DFT results

Co(0001) on Li2CO3(001) (zabuyelite structure) by r2SCAN+rVV10 → film–substrate separation 2.67 Å